Compound & Space group & Case & Theory & Remark & Result \\
\hline
amorphous Ta₂O₅ surface bearing 4.7 OH groups per nm² & - & reaction [C4H9S]* + Hf(NMe2)4 → NMe2* + [C4H9S]Hf(NMe2)3 (Hf(NMe2)4 = tetrakis(dimethylamido)hafnium) at a full inhibitor layer of butanethiol (bound by BuSH + OH* → C4H9S* + H2O; 3.1 per nm²), less one molecule per cell,, 1.27 nm² cell & HSE06-D3(BJ)//r2SCAN+rVV10 & not checked against measurements; one patch of a glass that a learned potential made; the slab has a lower form & final-state energy with products adsorbed, relative to reactants at infinite separation -1.55 eV; overall reaction energy, separated reactants to separated products -0.22 eV \\
an isolated pair of neutral Al and Pb atoms & - & lowest electronic state found, relative to the separate atoms & scalar-relativistic LDA & not checked against measurements; lacks spin-orbit coupling, which matters here & interaction energy at a separation of 1.6 Å 9.846 eV; interaction energy at a separation of 1.8 Å 3.112 eV; interaction energy at a separation of 2 Å -0.081 eV; interaction energy at a separation of 2.2 Å -1.550 eV; interaction energy at a separation of 2.4 Å -2.387 eV \\
CoSi2 & Fm-3m & free-standing 1.24 nm thick (100) film, 9 atomic layers, both faces Si-terminated, 300 K, current along [011] & r2SCAN & not checked against measurements & ballistic conductance per unit width for a Fermi level shift of -0.2 eV 14.0 G₀/nm; ballistic conductance per unit width for a Fermi level shift of -0.1 eV 14.1 G₀/nm; ballistic conductance per unit width for a Fermi level shift of +0.1 eV 12.1 G₀/nm; ballistic conductance per unit width for a Fermi level shift of +0.2 eV 11.6 G₀/nm \\
amorphous In-Ga-Zn-O (In:Ga:Zn = 2:2:1) & - & In atom (bonded to 5 O at 2.04 to 2.28 Å), defect-free, quenched sample 4 & LAK on r2SCAN geometries & such values missed their lab check, which had only other elements; a learned potential made the glass & quadrupole coupling constant C_Q of ¹¹⁵In -215 MHz \\
borophosphosilicate glass with a 3:2:14 molar ratio of boron to phosphorus to silicon (model composition Si₂₈B₆P₄O₇₅) & - & one Ar atom, at one cell's lowest site, centred 3.09 Å from the nearest atom of the undisturbed glass, closest contact Ar to O 3.17 Å, at rest & r2SCAN+rVV10 & the glass is a bond-switching model & net atomic charge on Ar (Bader) 0.00 e; largest single-atom displacement of the glass network 0.08 Å; strain energy of the glass network 0.00 eV \\
amorphous In-Ga-Zn oxide (In:Ga:Zn = 1:3:2) & - & Ga atom (bonded to 5 O; 3.18 Å from the defect) at an O vacancy holding one H (charge -1; as H on metal; the missing O was bonded to 1 Ga and 3 Zn; nearest metals Ga at 1.6 Å, Zn at 1.6 Å, Ga at 2.0 Å, Ga at 3.2 Å and Ga at 3.3 Å) & LAK on r2SCAN geometries & such values missed their lab check; a learned potential made the glass; it may ionize in a larger cell; metals trap two of the electrons, and in HSE06 such forms are almost never as stable as charge +1 & ⁷¹Ga NMR quadrupolar coupling parameter C_Q 17.6 MHz \\
β-Si₃N₄(0001) (6.0 NH₂/nm², 6.0 NH/nm²) & - & Br atom (bonded to Br) of intact adsorbed Br2, coverage 0.67 per nm² & r2SCAN ΔSCF on r2SCAN+rVV10 geometries & its lab check passed, but had no case like this; less sure, as electrons probably drifted into a level that the hole pulls down & binding energy E_b of the bromine 3d5/2 level with respect to the vacuum level of the surface without adsorbates (calibrated to one measured line) 72.71 eV \\
doubly H-occupied O vacancy in amorphous indium gallium oxide (In/Ga = 2/1) & - & - & HISS & a learned potential made the glass; not checked against measurements; only 4 of 8 sites gave a value & σ over sites of the H insertion energy per atom, from H₂ gas into the vacancy, empty charge state 0, filled charge state 0, E_F = CBM 0.28 eV; σ over sites of the H insertion energy per atom, from H₂ gas into the vacancy, empty charge state +2, filled charge state 0, E_F = CBM 0.29 eV \\
AlCp adsorbed on Al/Ir-terminated IrAl(110) & - & - & optB88-vdW//rev-vdW-DF2 & the same calculation in rev-vdW-DF2 missed its lab check on binding energies & harmonic free energy of adsorption at 10 Pa and 200 °C -2.02 eV; harmonic free energy of adsorption at 10 Pa and 300 °C -1.77 eV; harmonic free energy of adsorption at 10 Pa and 400 °C -1.53 eV \\
orthorhombic dinickel silicide & Pnma & - & r2SCAN & not checked against measurements & area-normalized bulk ballistic conductance G_bal/A along [100] at 300 K 0.680 ×10¹⁵ S/m² \\
H interstitial in 1:4:1 (In:Ga:Zn) amorphous In-Ga-Zn oxide & - & 174-atom sample no. 5 & HSE06 (relaxed in HSE06) + transition-state theory with r2SCAN prefactors & a learned potential made the glass; the activation energy is too high, to judge by measurements & log10 of the defect diffusion coefficient in cm²/s at 300 °C, with the Fermi level at the CBM and trapping at charge -1 -14.3 \\
SiO₂/Si₀.₇₅Ge₀.₂₅(001) strained to Si & - & Si atom (bonded to 2 Si at 2.35 to 2.36 Å and 1 Ge at 2.37 Å; 2.3 Å from the defect's centre; 3.4 Å into the Si0.75Ge0.25 from the interface) at a Si vacancy (charge -1; spin moment 1 μB; 4.8 Å into the Si0.75Ge0.25 from the interface) in a stack & r2SCAN ΔSCF on HSE06 geometries & atoms' shifts narrowly missed their lab check; one small model of the interface; the alloy is an ordered stand-in; the mean of any spin-split line; includes a move of the unpaired electrons, which photoemission may not show; the frozen core made Si's shifts 12% too large in test molecules; not converged with the cell's size & ΔBE(Si 2p) vs. the interior average of defect-free Si₀.₇₅Ge₀.₂₅ -0.94 eV \\